Calculated properties

compound, space group, theory, remark, result
cubic Ca8Rh, Fm-3m, DFT-PBEsol, doubtful, DOS within ~0.2 eV of EF 0.779 states/eV per atom
orthorhombic MgNiSi, Pnma, DFT-r2SCAN, -, formation energy per atom -0.43 eV per atom
rhombohedral La2AsSe, R-3m, DFT-PBEsol, -, DOS within ~0.4 eV of EF 0.410 states/eV per atom
wurtz-stannite Ag2HgGeS4, Pmn2_1, DFT-r2SCAN, -, mean atomic volume 23.1 Å3/atom